Simulation summary

At the HSE06 at r2SCAN's lattice level, a Si-site vacancy adjacent to interstitial H in 4H-SiC (4H polytype, charge -2, C1 but nearly Cs symmetry, local vibrational mode: the 3rd highest of 3, a bend or wag of H across its bond to C) (remark: may lie within the host's longitudinal optical band) shows a harmonic wavenumber of 1005 cm-1.
At the HSE06 level, (SH)_Se in free-standing monolayer 2H-MoSe2 shows a thermodynamically stable charge state with the Fermi level at mid-gap of 1 e, an upper end of the range of stable charges of 1 e and a minimum stable defect charge q_min of 0.00 e.
According to HSE06+D3(BJ)//r2SCAN+rVV10, one titanium atom adsorbed on a 1T-phase HfS2 monolayer (remark: the same calculation in r2SCAN+rVV10 missed its lab check on metal adatoms; may depend on the cell and k-mesh) has an adsorption energy relative to the free atom (negative = bound) of -3.995 eV.
According to DD-r2SCAN, interstitial H next to interstitial H in zinc-blende CdTe [F-43m] (in its lowest form at each charge) (remark: not checked against measurements) has a P_min (q = 0), lowest principal value of the elastic dipole tensor Pij (P > 0 for expansion) of 1.2 eV, an intermediate eigenvalue of the elastic dipole tensor in charge state 0 (positive for lattice expansion) of 1.6 eV and a highest principal component of the elastic dipole tensor, P_max (charge state 0, positive for expansion of the host) of 1.6 eV.
According to rev-vdW-DF2, the reaction PF3* → PF2* + F* on Ni-terminated δ-Ni2Si(100) (axes b < a < c) has a transition-state F–P bond length for the bond being broken of 2.13 Å, a transition-state imaginary-mode wavenumber with immobile slab atoms, sign dropped of 219 cm-1, a net charge on the adsorbate at the saddle point (Bader partitioning) of -0.50 e and a zero-point energy contribution to the forward activation barrier of -0.05 eV.
According to PBEsol on r2SCAN geometries, Zr_Ga at the (0001) I2 stacking fault in GaN [No. 186] (q = +1) (remark: not checked against measurements) has a dopant segregation energy at the site closest to the fault plane, taken from the side of the polar fault with the lower dopant energy, negative values meaning segregation is favored of 0.229 eV and a dopant segregation energy at the most favorable site near the fault, taken from the side of the polar fault with the lower dopant energy, negative values meaning segregation is favored of 0.013 eV.
According to r2SCAN+rVV10, wz-AlN containing Mg and Zr at overall cation-site fractions of 25% and 25%, with the dopants filling consecutive (0001) cation layers in turn (variable-cell relaxation to zero stress, Al24Mg12Zr12N48 supercell) (remark: this method missed its lab check) has a kt^2 of 9.3 %.
According to ωB97M-V//ωB97X-D3(BJ), the gas-phase dissociative electron attachment e⁻ + Si(NMe2)3(OEt) → Si(NMe2)2(OEt)⁻ + NMe2 (remark: not checked against measurements) has an Eth (thermochemical, 0 K) of 3.12 eV.